non-crystalline InGaZnO₄, reaction Zn-O + H2S → Zn-SH + H-O of one molecule with one Zn-O bond, one representative 1.92 Å Zn–O bond, attacked Zn bonded to 4 O, leaving O bonded to 1 Ga, 1 Zn and 1 In at 110° and 113° to the bond by transition-state theory on r2SCAN+rVV10 (remark: not checked against measurements; a learned potential made the glass; other bonds change too; no tunnelling or back reaction) -> lg A at 25 °C (prefactor A in s⁻¹, incl. ZPVE contribution) 14.0, lg A at 400 °C (prefactor A in s⁻¹, incl. ZPVE contribution) 13.4, lg A at 900 °C (prefactor A in s⁻¹, incl. ZPVE contribution) 13.3